r2SCAN ΔSCF on r2SCAN+rVV10 geometries gives an N atom (bonded to 2 C and Ti, and to Zr of the surface; N-C 1.47 Å, N-Ti 2.00 Å, N-surface Zr 2.44 Å) of intact adsorbed Ti(NMe2)4 on hydroxylated (-111) surface of monoclinic ZrO<sub>2</sub> with 4.5 bridging OH groups per nm² (θ = 0.75 nm⁻²) (remark: its lab check passed, but had no case like this; a bond of the surface opens) a binding energy E<sub>b</sub> of the nitrogen 1s level with respect to the vacuum level of the surface without adsorbates (calibrated to one measured line) of 402.88 eV. DFT-HSE06 predicts that an oxygen divacancy in m-hafnium oxide (4-fold Hf-coordinated O site (mean distance 2.20 Å) and 3-fold Hf-coordinated O site (mean distance 2.08 Å), total magnetic moment 1 μB for q = +1 and 0 μB for q = 0) (remark: such values missed their lab check) has a relaxation energy in charge state +1, from the equilibrium geometry of charge state 0 of 0.79 eV, a Huang–Rhys factor S for relaxation in charge state +1 from the geometry of charge state 0 of 26, an effective vibrational quantum ħΩ at charge +1 along the generalized coordinate Q between charge states +1 and 0 of 22 meV, a relaxation energy in charge state 0, from the equilibrium geometry of charge state +1 of 0.76 eV, a Huang–Rhys factor S for relaxation in charge state 0 from the geometry of charge state +1 of 26 and an effective vibrational quantum ħΩ at charge 0 along the generalized coordinate Q between charge states +1 and 0 of 21 meV. HSE06 ΔSCF on r2SCAN geometries predicts that a Zn atom (with a share of the trapped electrons; neighbours O at 1.99, 2.00 and 2.02 Å; nearest metal Ga at 2.44 Å; 1.86 Å from the defect) at an O vacancy with one H 3.4 Å away (charge -1; as H on metal; the missing O was bonded to 3 In and 1 Ga; the metals nearest to the vacant site are Ga at 1.5 Å, Zn at 1.9 Å, Ga at 2.2 Å, Zn at 3.2 Å and Ga at 3.3 Å) in a-InGaZnO<sub>4</sub> (remark: not checked against measurements; a learned potential made the glass; metals trap two of the electrons, and in HSE06 such forms are almost never as stable as charge +1; without the cell's charged background, about 0.2 eV higher per unit of positive charge) has a Zn 2p core-level shift (CLS) from the mean Zn binding energy in the pristine film of -0.47 eV. harmonic transition-state theory on r2SCAN+rVV10//rev-vdW-DF2 predicts that the reaction N2H4* → 2 NH2* on Ru(10-15) precovered with 5.9 C2H5 per nm² (1.35 nm² cell) (remark: the same calculation in rev-vdW-DF2 missed its lab check on clean surfaces' barriers; the layer has a lower arrangement that the search missed; the layer rearranges into a higher form than its reference, and a lower one may exist; the search may have missed a lower arrangement of the layer) has a 200 °C forward rate constant, log10(k/s⁻¹) of 4.2, a 300 °C forward rate constant, log10(k/s⁻¹) of 5.7, a 400 °C forward rate constant, log10(k/s⁻¹) of 6.7 and a log10 of the reverse reaction rate per site in s⁻¹ at unit coverages and 300 °C of -14.7. HSE06 on r2SCAN geometries predicts that an In atom (bonded to 6 O; 3.79 Å from the defect) at an O vacancy (charge 0; the missing O was bonded to 4 In; nearest metals In at 2.0 Å, In at 2.0 Å, In at 2.5 Å, In at 2.6 Å and In at 3.3 Å) in amorphous In-Zn oxide (In:Zn = 2:1) (remark: such values missed their lab check, which had only other elements; a learned potential made the glass; it may ionize in a larger cell; includes a lasting rearrangement of the glass) has a ¹¹⁵In quadrupolar coupling constant C_Q of 179 MHz. DFT-HSE06 predicts that Zn_Al near the a-Al<sub>2</sub>O<sub>3</sub>/a-InGaZnO<sub>4</sub> interface (within a-InGaZnO<sub>4</sub>, 0.0 Å beyond interface 1, first shell of 5 O) (remark: one site in one model; involves a charge at which the stack's own anions bond to each other; this method missed its lab check; includes rebonding) has a configuration-coordinate difference ΔQ between the +1 and -1 charge states of 18.3 amu^½ Å. detailed balance with unit sticking on RPBE//rev-vdW-DF2 gives CH3CCH adsorbed on Si/Ti-terminated Ti5Si3(0001) (remark: the same calculation in rev-vdW-DF2 missed its lab check on binding energies; the program warned about an electronic state) a log10 of the rate constant for desorption in s⁻¹ at 200 °C of -15.2, a log10 of the rate constant for desorption in s⁻¹ at 300 °C of -9.4 and a log10 of the rate constant for desorption in s⁻¹ at 400 °C of -5.3. r2SCAN+rVV10//rev-vdW-DF2 predicts that the reaction SiCl2F2* → SiClF2* + Cl* on Si-terminated ZrSi2(021) (axes c < a < b) (remark: the same calculation in rev-vdW-DF2 missed its lab check; DFT didn't follow the whole path) has an activation barrier relative to the adsorbed reactant of 0.33 eV and an apparent activation energy relative to the gas-phase reactant of 0.01 eV. RPBE//rev-vdW-DF2 predicts that the Si<sub>3</sub>H<sub>8</sub>* → SiH<sub>3</sub>SiHSiH<sub>3</sub>* + H* step on a NiSi(111) slab with Ni/Si termination and 1.9 acac per nm² already adsorbed (1.54 nm² cell, acac: acetylacetonate) (remark: any barrier to entering the layer is left out) has an apparent activation energy relative to the gas-phase reactant of 0.90 eV. r2SCAN on HSE06 geometries predicts that calcium substituting for aluminum complexed with yttrium substituting for aluminum in alpha-alumina [R-3c, no. 167] (charge 0, spin 1/2, about C1 symmetry, nucleus: Ca with 6 O at 2.04 to 2.47 Å, part of the defect, 2.47 Å from the atom with the most spin) (remark: the isotropic part lacks core polarization) has a ⁴³Ca Fermi-contact hyperfine constant of 3.11 MHz and an anisotropic ⁴³Ca hyperfine constant b (A∥ = a + 2b) of -0.91 MHz. LAK on r2SCAN geometries predicts that a Zn atom (neighbours O at 2.01, 2.04 and 2.13 Å; H at 1.76 Å; nearest metal Ga at 2.69 Å; 1.72 Å from the defect) at an O vacancy holding one H (charge 0; as H on metal; the missing O was bonded to 2 Ga and 1 Zn; nearest metals Zn at 1.7 Å, Ga at 1.9 Å, Ga at 1.9 Å, Ga at 3.1 Å and Zn at 3.3 Å) in amorphous In-Ga-Zn-O (In:Ga:Zn = 1:2:1) (remark: not checked against measurements; a learned potential made the glass; it may ionize in a larger cell; the isotropic part lacks core polarization; this form is never the stable one in HSE06) has an A<sub>iso</sub>(⁶⁷Zn) of 138 MHz, a ⁶⁷Zn hyperfine principal value (smallest in magnitude) of 129 MHz, a zinc-67 principal hyperfine parameter A of intermediate magnitude of 132 MHz and a ⁶⁷Zn hyperfine principal value (largest in magnitude) of 153 MHz. DFT-HSE06 gives phosphorus substituting for silicon complexed with a carbon vacancy defect in beta-silicon carbide (3C polytype, charge 0, spin 1/2, about Cs symmetry, nucleus: C with 4 Si at 1.88 to 1.89 Å, 1.89 Å from the atom with the most spin, mean of 2 alike) an isotropic ¹³C hyperfine coupling constant of 8.96 MHz, a dipolar ¹³C hyperfine coupling constant T (A∥ = a<sub>iso</sub> + 2T) of 3.08 MHz, a Voronoi spin population of the atom of 0.031 electrons, a PAW-sphere s spin population of the atom of 0.002 electrons and a spin-up minus spin-down p occupation in the atom's PAW sphere of 0.012 electrons.